| formula | case | method | result |
|---|---|---|---|
| Ru(C5H5)2 in solid form | 4 formula units per primitive unit cell of the Pnma molecular crystal | rev-vdW-DF2 | density 1.970 g/cm³; shortest lattice constant 6.962 Å; middle lattice constant 8.770 Å; longest lattice constant 12.770 Å; lowest optical phonon wavenumber at Γ 25 cm-1 |
| wurtzite-structure Al0.67Sc0.33N with 8.33% of its cation sites occupied by Y | (0001) epitaxial film, -3% biaxial strain, alloy modeled by one Al28Sc16Y4N48 SQS | r2SCAN+rVV10 | density 3.689 g/cm³; effective polar phonon frequency (perpendicular to c) 597 cm-1; effective polar phonon frequency (along c) 507 cm-1 |